DFT results

r2SCAN run on MgNi₇Sb₂ (I4/mmm) finished: resistivity times mean free path along worst axis = 13.1 ×10⁻¹⁶ Ω m², spin polarisation of current = 10 %
r2SCAN run on N₅Ti₄ (I4/m) finished: resistivity times mean free path along worst axis = 19.6 ×10⁻¹⁶ Ω m²
r2SCAN run on Al₃Ni₄Y₂ (Cmce) finished: resistivity times mean free path along worst axis = 20.0 ×10⁻¹⁶ Ω m²
r2SCAN run on CaPd₂Sb (Pnma) finished: resistivity times mean free path along worst axis = 51.1 ×10⁻¹⁶ Ω m²